First-principles data

hydroxylated monoclinic HfO2 (-111) facet with 2.3 terminal OH and 2.3 μ-OH groups per nm², O atom (bonded to H and C, and to Hf of the surface; donating an H bond to O) of intact adsorbed CF3COOH, θ = 0.76 nm⁻² / r2SCAN on r2SCAN+rVV10 geometries (remark: at best metastable, as a reacted form is lower; a bond of the surface opens) / O Bader charge (ground state) -1.22 e / atoms-in-molecules (AIM) charge on O with the core vacancy present and its charge counted -0.75 e / adsorbate Bader electron gain in the core-hole state (overstates charge transfer) 0.30
(0001) face of hexagonal-phase La2O3 after hydroxylation, with OH at an areal density of 10.0 nm⁻², O atom (in CH3O3S; bonded to S; accepting an H bond from O) of the adsorbed product of the step OH* + MeSO3H → O3SMe* + H2O, θ = 0.83 nm⁻² / r2SCAN on r2SCAN+rVV10 geometries (remark: one of several forms of this termination; the surface is metastable, as it has a lower form; the product may have lower forms) / O Bader charge (ground state) -1.36 e
ordered Hf0.5Zr0.5O2 [Pc, no. 7], H interstitial adjacent to a H interstitial, ferroelectric orthorhombic phase with alternating (001) planes of Hf and Zr, q = -2 / r2SCAN / Bader charge on a single O atom at 2.8 Å from the defect centre -1.31 e / Bader charge on a single Hf atom at 2.8 Å from the defect centre 2.62 e / Bader charge on a single O atom at 2.9 Å from the defect centre -1.33 e / Bader charge on a single O atom at 3.1 Å from the defect centre -1.36 e / Bader charge on a single O atom at 3.2 Å from the defect centre -1.32 e / average Bader charge of 2 O atoms 3.5 Å from the defect center -1.34 e
SiO2(101) (α-cristobalite, single SiOH: 4.9 nm⁻²), O atom (bonded to C and Hf; one of 4 alike) of intact adsorbed Hf(OiPr)4, θ = 0.61 nm⁻² / r2SCAN on r2SCAN+rVV10 geometries (remark: at best metastable, as a reacted form is lower) / O Bader charge (ground state) -1.23 e / atoms-in-molecules (AIM) charge on O with the core vacancy present and its charge counted -0.71 e / adsorbate Bader electron gain in the core-hole state (overstates charge transfer) 0.07 / range of initial-state O 1s core-level shifts among like atoms (max − min) 0.31 eV